Relaxed structures from a DFT study of these cases:
- interstitial O in RuTi (Pm-3m)
- a neutral Ru vacancy in RuTi (Pm-3m)
- O trapped at a vacancy of Ru in RuTi (Pm-3m)
- a neutral Ti vacancy in RuTi (Pm-3m)
- O trapped at a vacancy of Ti in RuTi (Pm-3m)
- O migration by the interstitial mechanism in RuTi (Pm-3m)

They can include metastable forms, forms that only their symmetry keeps from distorting, and reference structures, such as a clean host or a free molecule. Many lattices were held, and may come from another functional. Learned potentials proposed many of the starting structures, and made any amorphous part.

A supercell (1 O, 54 Ru and 54 Ti atoms), relaxed in r2SCAN:
109
Lattice="9.209 0 9.209 0 9.209 9.209 0 -9.209 9.209" pbc="T T T"
Ru 0.01 0 3.097
Ru 3.071 -0.001 3.478
Ti 1.52 -1.55 4.671
Ti 1.52 1.551 4.671
Ru 3.07 -3.079 6.166
Ru 6.149 0 6.167
Ru 3.07 3.079 6.166
Ru 3.07 0 6.268
Ti 1.531 -4.604 7.676
Ti 1.535 -1.535 7.706
Ti 4.605 -1.535 7.707
Ti 1.535 1.535 7.706
Ti 4.605 1.535 7.706
Ti 1.531 4.605 7.677
Ru 0.011 -6.149 9.21
Ru 3.07 -3.08 9.221
Ru 3.07 0 9.243
Ru 6.15 0 9.221
Ru 3.07 3.08 9.22
Ru 0.011 6.15 9.211
Ti 1.571 -7.709 10.742
Ti 1.537 -4.626 10.744
Ti 4.603 -4.626 10.744
Ti 1.528 -1.541 10.744
Ti 4.611 -1.541 10.744
Ti 7.697 -1.533 10.744
Ti 1.528 1.541 10.743
Ti 4.611 1.541 10.744
Ti 7.697 1.533 10.744
Ti 1.537 4.626 10.743
Ti 4.603 4.626 10.744
Ti 1.571 7.71 10.743
Ru 3.07 0 12.244
Ru 0.011 -6.15 12.276
Ru 3.07 -6.149 12.306
Ru 3.07 -3.08 12.267
Ru 6.147 -3.077 12.271
Ru 6.15 0 12.267
Ru 3.07 3.08 12.267
Ru 6.147 3.077 12.271
Ru 3.07 6.149 12.306
Ru 0.011 6.15 12.276
Ti 1.532 -4.605 13.811
Ti 4.608 -4.605 13.811
Ti 7.674 -4.604 13.809
Ti 1.535 -1.535 13.781
Ti 4.605 -1.535 13.781
Ti 7.676 -1.538 13.81
Ti 1.535 1.535 13.781
Ti 4.605 1.535 13.781
Ti 7.676 1.539 13.811
Ti 1.532 4.606 13.81
Ti 4.609 4.605 13.811
Ti 7.675 4.604 13.809
Ti 4.621 -7.658 13.881
Ti 4.621 7.658 13.882
Ru 3.07 0 15.218
Ru 9.202 -6.132 15.333
Ru 3.07 -3.079 15.321
Ru 6.146 -3.076 15.333
Ru 6.149 0 15.321
Ru 3.07 3.08 15.321
Ru 6.147 3.077 15.334
Ru 9.202 6.133 15.334
Ru 6.147 -6.132 15.362
Ru 9.202 -3.076 15.362
Ru 9.2 0 15.375
Ru 9.202 3.077 15.363
Ru 6.147 6.132 15.363
Ti 1.519 -1.551 16.816
Ti 4.621 -1.551 16.815
Ti 1.519 1.552 16.815
Ti 4.621 1.551 16.815
Ti 7.675 -7.67 16.886
Ti 4.608 -4.604 16.885
Ti 7.674 -4.604 16.887
Ti 7.674 -1.538 16.885
Ti 7.674 1.538 16.885
Ti 4.608 4.604 16.886
Ti 7.674 4.605 16.888
Ti 7.675 7.671 16.886
Ru 3.07 -0.001 18.007
Ru 6.147 -6.132 18.425
Ru 3.07 -3.061 18.39
Ru 6.129 -3.059 18.42
Ru 9.202 -3.077 18.425
Ru 0.009 0 18.39
Ru 6.13 0 18.39
Ru 9.198 0 18.429
Ru 3.07 3.061 18.389
Ru 6.129 3.059 18.419
Ru 9.202 3.077 18.425
Ru 6.147 6.132 18.426
Ti 7.675 -4.604 19.953
Ti 4.57 -1.5 19.953
Ti 7.652 -1.533 19.953
O 3.07 0.005 19.952
Ti 4.569 1.5 19.952
Ti 7.652 1.533 19.953
Ti 7.674 4.605 19.953
Ru 6.129 -3.059 21.486
Ru 9.202 -3.077 21.48
Ru 6.13 0 21.515
Ru 9.198 0 21.476
Ru 6.129 3.059 21.486
Ru 9.202 3.077 21.48
Ti 7.674 -1.538 23.02
Ti 7.674 1.538 23.02
Ru 9.2 0 24.53

A supercell (1 O, 53 Ru and 54 Ti atoms), relaxed in r2SCAN:
108
Lattice="9.209 0 9.209 0 9.209 9.209 0 -9.209 9.209" pbc="T T T"
Ti 1.536 -1.536 4.584
Ti 1.536 1.535 4.584
Ru 0.001 -3.072 6.136
Ru 0.004 0 6.145
Ru 3.066 0 6.135
Ru 6.132 0 6.139
Ru 0.001 3.072 6.136
Ti 1.536 -4.623 7.673
Ti 1.535 -1.537 7.67
Ti 4.601 -1.536 7.673
Ti 1.535 1.537 7.67
Ti 4.601 1.536 7.673
Ti 1.536 4.623 7.673
Ru 0.004 -3.062 9.209
Ru 3.065 -3.073 9.209
Ru 6.132 -3.07 9.209
Ru 0.015 0 9.209
Ru 3.061 0 9.209
Ru 6.123 0 9.209
Ru 0.004 3.062 9.209
Ru 3.065 3.073 9.209
Ru 6.133 3.07 9.209
Ti 1.451 -7.75 10.667
Ti 1.536 -4.623 10.745
Ti 4.601 -4.604 10.745
Ti 1.535 -1.537 10.747
Ti 4.601 -1.536 10.745
Ti 7.685 -1.504 10.712
Ti 1.535 1.537 10.747
Ti 4.601 1.536 10.745
Ti 7.685 1.503 10.712
Ti 1.536 4.623 10.745
Ti 4.601 4.604 10.745
Ti 1.451 7.75 10.667
Ru 3.059 -6.148 12.27
Ru 6.143 -6.134 12.284
Ru 0.001 -3.072 12.282
Ru 3.068 -3.072 12.281
Ru 6.14 -3.064 12.274
Ru 9.208 -3.063 12.27
Ru 0.004 0 12.273
Ru 3.065 0 12.283
Ru 6.132 0 12.279
Ru 9.186 0 12.3
Ru 0.001 3.072 12.282
Ru 3.068 3.071 12.281
Ru 6.14 3.064 12.274
Ru 9.207 3.063 12.271
Ru 3.059 6.147 12.27
Ru 6.143 6.134 12.284
Ti 4.601 -7.673 13.813
Ti 1.531 -4.605 13.813
Ti 4.599 -4.605 13.813
Ti 7.675 -4.605 13.813
Ti 1.536 -1.535 13.834
Ti 4.6 -1.536 13.813
Ti 7.671 -1.538 13.81
Ti 1.536 1.535 13.834
Ti 4.6 1.536 13.813
Ti 7.671 1.538 13.81
Ti 1.531 4.604 13.813
Ti 4.599 4.604 13.813
Ti 7.675 4.604 13.813
Ti 4.601 7.673 13.814
Ru 3.068 -6.137 15.346
Ru 6.143 -3.075 15.343
Ru 6.147 0 15.344
Ru 6.143 3.075 15.343
Ru 3.068 6.137 15.346
Ru 6.141 -6.145 15.353
Ru 9.208 -6.146 15.356
Ru 3.059 -3.061 15.357
Ru 3.072 0 15.356
Ru 3.059 3.061 15.357
Ru 6.14 6.145 15.353
Ru 9.208 6.146 15.356
Ti 7.686 -7.706 16.915
Ti 4.601 -4.605 16.882
Ti 7.671 -4.608 16.88
Ti 4.616 -1.545 16.873
Ti 7.684 -1.533 16.884
Ti 4.616 1.545 16.873
Ti 7.684 1.533 16.884
Ti 4.601 4.605 16.882
Ti 7.671 4.607 16.88
Ti 7.685 7.706 16.915
Ti 1.451 -1.459 16.96
Ti 1.452 1.459 16.96
Ru 9.187 -6.116 18.418
Ru 3.072 -3.063 18.418
Ru 6.147 -3.074 18.418
O 1.301 0 18.418
Ru 3.323 0 18.418
Ru 6.203 0 18.418
Ru 3.072 3.063 18.418
Ru 6.147 3.074 18.418
Ru 9.187 6.117 18.418
Ti 7.671 -4.607 19.956
Ti 4.616 -1.545 19.962
Ti 7.684 -1.533 19.952
Ti 4.616 1.545 19.962
Ti 7.684 1.533 19.952
Ti 7.671 4.607 19.956
Ru 3.071 0 21.48
Ru 6.147 0 21.492
Ti 7.672 -1.538 23.026
Ti 7.672 1.538 23.026
Ru 9.186 0 24.536

A supercell (1 O, 54 Ru and 53 Ti atoms), relaxed in r2SCAN:
108
Lattice="9.209 0 9.209 0 9.209 9.209 0 -9.209 9.209" pbc="T T T"
Ru 0.004 0.004 2.677
Ti 1.506 -1.397 4.604
Ru 3.056 -3.062 6.133
Ru 0.002 -3.067 6.162
Ru 3.075 -0.016 6.185
Ru 3.077 3.076 6.163
Ru 0.004 0.004 6.531
Ti 1.539 -4.604 7.67
Ti 1.555 -1.541 7.73
Ti 4.594 -1.527 7.661
Ti 4.595 1.536 7.663
Ti 1.552 1.552 7.679
Ti 1.536 4.594 7.663
Ru 0.001 -6.135 9.174
Ru 0.002 -3.08 9.233
Ru 3.073 -3.078 9.222
Ru 3.074 0.001 9.243
Ru 6.13 0.001 9.184
Ru 0.001 3.074 9.243
Ru 3.072 3.072 9.23
Ru 0.002 6.129 9.184
Ru 0.001 0.001 9.332
Ti 1.553 -7.657 10.738
Ti 4.604 -1.543 10.743
Ti 7.665 -1.544 10.694
Ti 4.606 1.538 10.747
Ti 7.668 1.555 10.687
Ti 1.539 4.605 10.747
Ti 4.608 4.608 10.746
Ti 1.555 7.668 10.688
Ti 1.536 -4.615 10.754
Ti 4.592 -4.618 10.758
Ti 1.532 -1.538 10.774
Ti 1.534 1.534 10.763
Ru 3.077 -6.133 12.254
Ru 6.135 -6.14 12.289
Ru 0.002 -3.08 12.293
Ru 3.069 -3.075 12.289
Ru 6.139 -3.07 12.279
Ru 3.077 0 12.292
Ru 6.142 0.002 12.255
Ru 0.001 3.076 12.292
Ru 3.076 3.076 12.289
Ru 6.148 3.056 12.284
Ru 0.002 6.141 12.255
Ru 3.056 6.147 12.284
Ru 6.132 6.131 12.288
Ti 4.488 -7.678 13.813
Ti 1.531 -4.721 13.813
Ti 4.59 -4.62 13.813
Ti 7.673 -4.595 13.813
Ti 1.536 -1.561 13.813
Ti 4.615 -1.536 13.813
Ti 7.686 -1.522 13.813
O 9.093 -0.116 13.813
Ti 1.539 1.539 13.813
Ti 4.642 1.531 13.813
Ti 7.812 1.507 13.813
Ti 1.532 4.641 13.813
Ti 4.606 4.605 13.813
Ti 7.69 4.571 13.813
Ti 4.571 7.689 13.813
Ru 6.135 -6.14 15.337
Ru 0.001 -3.08 15.334
Ru 3.069 -3.075 15.337
Ru 6.139 -3.07 15.347
Ru 3.077 0 15.335
Ru 0.001 3.076 15.335
Ru 3.076 3.076 15.338
Ru 6.148 3.056 15.342
Ru 6.132 6.131 15.339
Ru 6.142 0.002 15.372
Ru 9.194 3.075 15.394
Ti 7.672 -7.677 16.853
Ti 4.592 -4.618 16.868
Ti 7.667 -4.605 16.883
Ti 1.533 -1.538 16.853
Ti 4.604 -1.543 16.884
Ti 7.665 -1.544 16.932
Ti 1.534 1.534 16.863
Ti 4.606 1.538 16.879
Ti 7.669 1.554 16.939
Ti 4.608 4.608 16.881
Ti 7.683 4.593 16.87
Ti 7.669 7.669 16.858
Ru 0.001 0.001 18.295
Ru 6.131 -6.136 18.404
Ru 3.073 -3.078 18.404
Ru 6.132 -3.078 18.43
Ru 3.075 0.001 18.383
Ru 6.13 0.001 18.442
Ru 3.072 3.072 18.397
Ru 6.131 3.073 18.431
Ru 6.132 6.132 18.406
Ti 7.683 -4.616 19.965
Ti 4.594 -1.527 19.965
Ti 7.669 -1.54 19.978
Ti 4.595 1.536 19.963
Ti 7.672 1.532 19.983
Ti 7.667 4.604 19.952
Ru 9.194 -6.134 21.441
Ru 3.075 -0.016 21.441
Ru 6.129 0.001 21.502
Ru 9.208 -0.002 21.521
Ti 7.665 -1.544 23.022
Ti 7.649 1.535 23.022
Ru 6.129 0.001 24.543
Ru 9.208 -0.002 24.523

A supercell (1 O, 54 Ru and 53 Ti atoms), relaxed in r2SCAN:
108
Lattice="9.209 0 9.209 0 9.209 9.209 0 -9.209 9.209" pbc="T T T"
Ru 1.643 1.405 4.479
Ti 1.556 -1.388 4.565
Ru 0.004 -6.134 6.145
Ru -0.001 -3.058 6.138
Ru 3.069 -3.057 6.132
Ru 0.016 3.05 6.119
Ru 0.006 6.125 6.141
Ru 3.063 -0.018 6.214
Ti 1.529 1.535 7.622
Ti 4.609 1.533 7.649
Ti 1.534 -4.605 7.672
Ti 1.533 -1.544 7.668
Ti 4.619 -1.549 7.668
Ti 1.539 4.601 7.671
Ru 0 -6.142 9.221
Ru 3.068 -6.145 9.221
Ru 0 -3.074 9.205
Ru 3.071 -3.072 9.205
Ru 0.005 0 9.202
Ru 3.074 -0.002 9.215
Ru 6.135 0 9.205
Ru 9.199 0 9.212
Ru 0.006 3.071 9.195
Ru 3.07 3.073 9.202
Ru 6.136 3.074 9.208
Ru 0 6.139 9.21
Ru 3.064 6.147 9.218
Ti 1.533 -4.61 10.735
Ti 4.619 -4.609 10.731
Ti 7.654 -1.55 10.73
Ti 1.54 -1.532 10.746
Ti 4.598 -1.532 10.746
Ti 1.545 1.533 10.73
Ti 4.604 1.539 10.743
Ti 7.677 1.535 10.738
Ti 1.531 4.606 10.745
Ti 4.599 4.625 10.748
Ti 1.521 7.694 10.764
Ti 1.556 -7.714 10.89
Ru 3.06 -6.064 12.262
Ru 0.005 -3.075 12.278
Ru 3.074 -3.061 12.276
Ru 6.134 -3.073 12.279
Ru 9.2 -3.067 12.279
Ru 0.061 0.002 12.28
Ru 3.084 0.003 12.282
Ru 6.134 -0.002 12.277
Ru 9.147 -0.016 12.261
Ru 0.009 3.073 12.279
Ru 3.072 3.063 12.281
Ru 6.138 3.073 12.278
Ru 3.043 6.126 12.281
Ti 4.387 -7.759 13.726
Ti 1.53 -4.654 13.814
Ti 4.609 -4.628 13.812
Ti 7.672 -4.605 13.815
Ti 1.544 -1.547 13.812
Ti 4.604 -1.536 13.819
Ti 7.678 -1.541 13.813
Ti 1.541 1.538 13.816
Ti 4.621 1.538 13.817
Ti 7.726 1.534 13.813
Ti 1.532 4.639 13.817
Ti 4.603 4.622 13.813
Ti 7.673 4.601 13.809
Ti 4.538 7.742 13.758
Ru 6.123 -6.145 15.342
Ru 3.072 0.002 15.343
Ru 6.148 3.068 15.347
Ru 6.131 6.145 15.34
Ru 6.14 9.208 15.347
Ru 3.073 -6.134 15.353
Ru 3.071 -3.075 15.352
Ru 6.136 -3.07 15.353
Ru 0.009 0.001 15.352
Ru 6.138 0 15.354
Ru 9.189 -0.013 15.365
Ru 3.071 3.072 15.351
Ti 7.672 -7.673 16.882
Ti 4.609 -4.596 16.891
Ti 7.672 -4.608 16.88
Ti 1.532 -1.535 16.884
Ti 4.599 -1.53 16.905
Ti 7.66 -1.545 16.892
Ti 1.532 1.539 16.917
Ti 4.602 1.534 16.902
Ti 7.672 1.532 16.881
Ti 4.597 4.597 16.876
Ti 7.668 4.604 16.883
Ti 7.678 7.677 16.876
Ru 6.123 -3.058 18.43
Ru 3.041 0.003 18.406
Ru 6.137 0.002 18.43
Ru 6.131 3.061 18.424
Ru 6.14 6.133 18.412
Ti 7.66 -4.595 19.944
Ti 7.679 -1.539 19.95
Ti 7.686 1.543 19.948
Ti 4.497 -1.448 20.04
Ti 4.538 1.481 20.021
Ti 7.677 4.597 19.956
Ru 9.189 -6.123 21.475
Ru 6.137 -3.059 21.49
O 4.352 0.007 21.492
Ru 6.377 0.006 21.495
Ru 6.14 3.067 21.487
Ti 7.686 -1.54 23.032
Ti 7.66 1.547 23.034
